Within rev-vdW-DF2//r2SCAN+rVV10, Mo(CO)6 on amorphous SiO2 bearing 2.1 nm⁻² –OSi(CH3)3 and 2.1 nm⁻² OH (molecular adsorption, coverage 0.69 nm⁻²) (remark: not checked against measurements; one small patch, and a learned potential made the glass; the surface is metastable, as it has a lower form) is found to have an electronic adsorption energy ΔE<sub>ads</sub>, exothermic negative of -0.58 eV.